{"formula": "Zr2N", "sg": "P42/mnm", "case": "[001] axis strained uniaxially by +3.6%", "xc": "DFT (r2SCAN)", "density of states N(E) averaged over approximately E_F ± 0.2 eV [states/eV per atom]": 0.472, "total energy per atom referenced to zero strain [meV atom⁻¹]": 20.02, "applied uniaxial stress (σ > 0 for tension) [GPa]": 10.78}
{"formula": "MoIr", "sg": "P-6m2", "xc": "DFT (PBEsol)", "density of states N(E) averaged over approximately E_F ± 0.2 eV [states/eV per atom]": 0.763, "mean Fermi speed [10⁵ m/s]": 5.861, "energy difference ΔE with respect to the P-3m1 phase [meV atom⁻¹]": -317.4}
{"formula": "NbWCr2N2", "sg": "P4mm", "xc": "DFT (r2SCAN)", "density of states N(E) averaged over approximately E_F ± 0.2 eV [states/eV per atom]": 0.373}
{"formula": "ZrPtSe4", "sg": "P-3m1", "case": "-3% uniaxial strain along [11-20]", "xc": "PBE+D3(BJ)", "density of states N(E) averaged over approximately E_F ± 0.2 eV [states/eV per atom]": 0.178, "total energy per atom referenced to zero strain [meV atom⁻¹]": 7.443, "applied uniaxial stress (σ > 0 for tension) [GPa]": -3.566}
{"formula": "GaN", "sg": "P-6m2", "xc": "DFT (PBE)", "density of states N(E) averaged over approximately E_F ± 0.2 eV [states/eV per atom]": 0.269, "mean Fermi speed [10⁵ m/s]": 4.972, "ΔE relative to the WZ phase [meV atom⁻¹]": 949.3}
{"formula": "InAs", "sg": "C2/m", "xc": "DFT (PBEsol)", "density of states N(E) averaged over approximately E_F ± 0.2 eV [states/eV per atom]": 0.517, "mean Fermi speed [10⁵ m/s]": 10.62}
{"formula": "BaSrHfNbO6", "sg": "F-43m", "xc": "r2SCAN+rVV10", "density of states N(E) averaged over approximately E_F ± 0.2 eV [states/eV per atom]": 0.236}
{"formula": "TaWMoN3", "sg": "P3m1", "case": "+2% isotropic strain within the (0001) plane", "xc": "DFT (PBE)", "density of states N(E) averaged over approximately E_F ± 0.2 eV [states/eV per atom]": 0.490, "total energy per atom referenced to zero strain [meV atom⁻¹]": 15.49, "mean in-plane stress σ_∥ (positive = tensile) [GPa]": 11.91}
{"formula": "SnSi3C2Ge2", "sg": "Pm", "case": "at 20 GPa", "xc": "LAK", "density of states N(E) averaged over approximately E_F ± 0.2 eV [states/eV per atom]": 0.163}
{"formula": "InGa3", "sg": "P63/mmc", "xc": "SCAN", "remark": "doubtful", "density of states N(E) averaged over approximately E_F ± 0.2 eV [states/eV per atom]": 0.349}
{"formula": "CaTi2S4", "sg": "P2/m", "xc": "DFT (LDA)", "density of states N(E) averaged over approximately E_F ± 0.2 eV [states/eV per atom]": 0.629}
{"formula": "Nb2CN", "sg": "R-3m", "case": "+1% biaxial strain in the (10-10) plane, other dimensions held", "xc": "DFT (PBE)", "density of states N(E) averaged over approximately E_F ± 0.2 eV [states/eV per atom]": 0.313, "mean Fermi speed [10⁵ m/s]": 7.299}
{"formula": "CaMnSe3", "sg": "I4/m", "xc": "vdW-DF-cx", "remark": "not the ground state", "density of states N(E) averaged over approximately E_F ± 0.2 eV [states/eV per atom]": 0.330, "max. atomic spin moment m_s [μ_B]": 3.139}
{"formula": "GaSr2VO6", "sg": "P4/mmm", "xc": "LDA+U", "density of states N(E) averaged over approximately E_F ± 0.2 eV [states/eV per atom]": 0.077}
{"formula": "Si3CGe2", "sg": "P3m1", "xc": "revTPSS", "density of states N(E) averaged over approximately E_F ± 0.2 eV [states/eV per atom]": 0.140}
{"formula": "Fe2Si", "sg": "P63/mmc", "case": "at the lattice parameters of Fe2Ge", "xc": "DFT (PBEsol)", "density of states N(E) averaged over approximately E_F ± 0.2 eV [states/eV per atom]": 0.980, "spin polarization around the Fermi energy [%]": -41.34, "max. atomic spin moment m_s [μ_B]": 2.188}